compound  symmetry  functional  hole mass (harmonic mean over directions) [m_e]
SrY2Se4  P2/m  LDA  0.479
La3Au3AsP2H3  R3  SCAN  0.176